DFT results

crystal; space group; functional; strongest IR peak position [cm^-1]; integrated molar absorption coefficient of the strongest IR band [km/mol]; infrared intensity sum [km/mol]; largest ωLO among the polar modes [cm^-1]
HgSnS; P3m1; r2SCAN+rVV10 and r2SCAN; 210; 560; 681; 325
LaCu2ScO2Se2; P4mm; r2SCAN; 302; 3418; 6554; 566
Cs2PuO2Cl4; C2/m, #12; r2SCAN+rVV10 and HSE06; 941; 571; 1301; 964
BaSrMgTeO6; F-43m, #216; r2SCAN; 301; 2450; 6548; 742
suzukiite (BaVSi2O7); -; r2SCAN+U and HSE06; 937; 2102; 8193; 1283
Sr6Se5; C2/m, #12; r2SCAN+rVV10 and r2SCAN; 145; 448; 2279; 188
AuInSe2; I-42m, #121; r2SCAN+rVV10 and r2SCAN; 177; 172; 404; 239
DyCuS2; Pnma, #62; r2SCAN; 194; 524; 1472; 369
Ge3Sb4O12; I-43d, #220; r2SCAN; 746; 6159; 16595; 856
SrZrTeO6; P312, #149; r2SCAN; 442; 2271; 6771; 719
SrP2; P21/c; r2SCAN; 164; 172; 601; 428
TbSF; P4/nmm; r2SCAN; 202; 592; 1243; 425
SrCaTi2O6; Pmc21, #26; r2SCAN; 63; 4120; 18935; 806
normal spinel Mg2TiO4; Fd-3m, #227; r2SCAN; 389; 2907; 5716; 833
Ba2SiSe3S; P21/m, #11; r2SCAN+rVV10 and r2SCAN; 504; 460; 1769; 528
La3MnGa5O14; P321, #150; r2SCAN+U and HSE06; 619; 1592; 16799; 763
α-GaGeTe; -; r2SCAN+rVV10 and r2SCAN; 180; 209; 232; 276
SrAl4O7; C2/c, #15; r2SCAN; 757; 1288; 7529; 1016
taaffeite (Mg3BeAl8O16); -; r2SCAN; 489; 7145; 20179; 986
PbTi2O6; C2/m; r2SCAN; 525; 3502; 15964; 809
Sc6MoO12; R-3, #148; r2SCAN; 463; 5629; 26884; 769
Ba3MnSn2O9; P-3m1; r2SCAN+U and HSE06; 238; 5669; 16181; 760
CaSi(BO3)2; R-3, #148; r2SCAN; 1266; 4516; 9156; 1439
C4H4MnN8O2; P21/c, #14; r2SCAN+rVV10 and HSE06; 2142; 3893; 10018; 3245